Computed values

Formula & Case & Method & Remark & Result \\
\hline
a-HfO$_{2}$ with OH coverage of 6.7 nm⁻² & Hf atom (bonded to 4 Cl, and to 2 O of the surface) of intact adsorbed HfCl4, θ = 0.84 nm⁻² & r2SCAN ΔSCF on r2SCAN+rVV10 geometries & its lab check passed, but had no case like this; one small patch, and a learned potential made the glass; less sure for a transition metal in a compound & core-level Hf 4f7/2 binding-energy shift (relative to the substrate's own line) 1.24 eV; initial-state part of the Hf 4f7/2 shift (relative to the substrate's own line) 1.03 eV; final-state (screening) part of the Hf 4f7/2 shift (relative to the substrate's own line) 0.21 eV \\
α-cristobalite SiO$_{2}$(101) with 4.9 Q³ silanols/nm² & Hf atom (in H5HfO3Si; bonded to 3 O, and to 2 O of the surface) of the adsorbed product of the step Hf-O-H* + SiH3(NiPr2) → Hf-O-SiH3* + HNiPr2 (earlier: HfCl4 binds at O-H and loses Cl as HCl, then H2O replaces the grafted group's Cl with OH, releasing HCl (three times)), θ = 0.61 nm⁻² & PBEsol ΔSCF on r2SCAN+rVV10 geometries & not checked against measurements; the product may have lower forms; less sure for a transition metal in a compound & core-level Hf 4f7/2 binding-energy shift (relative to Hf bonded to 4 Cl in gaseous HfCl4) -1.49 eV \\
Si(100)-(2×1), with one H on each dimer atom & Hf atom (in C9H17HfN2; bonded to 2 N and 5 C, and to Si of the surface) of the adsorbed product of the step Si-H* + HfCp(NMe2)3 → Si-Hf(C5H5)(NMe2)2* + HNMe2, coverage 0.85 per nm² & PBEsol ΔSCF on r2SCAN+rVV10 geometries & not checked against measurements; the product may have lower forms; less sure for a transition metal in a compound & core-level Hf 4f7/2 binding-energy shift (relative to Hf bonded to 3 N and 5 C in gaseous HfCp(NMe2)3) -0.07 eV \\
surface-hydroxylated (0001) α-Al$_{2}$O$_{3}$ (areal density of bridging OH = 15.3 nm⁻²) & Hf atom (in ClHf; bonded to Cl, and to 3 O of the surface) of the adsorbed product of the step O-H* + (O)2HfCl2* → (O)3HfCl* + HCl (earlier: HfCl4 binds at O-H and loses Cl as HCl, then the grafted group loses Cl as HCl to another O-H), θ = 0.73 nm⁻² & r2SCAN ΔSCF on r2SCAN+rVV10 geometries & not checked against measurements; the product may have lower forms; less sure for a transition metal in a compound & core-level Hf 4f7/2 binding-energy shift (relative to Hf bonded to 4 Cl in gaseous HfCl4) -4.09 eV; initial-state part of the Hf 4f7/2 shift (relative to Hf bonded to 4 Cl in gaseous HfCl4) -3.43 eV; final-state (screening) part of the Hf 4f7/2 shift (relative to Hf bonded to 4 Cl in gaseous HfCl4) -0.66 eV \\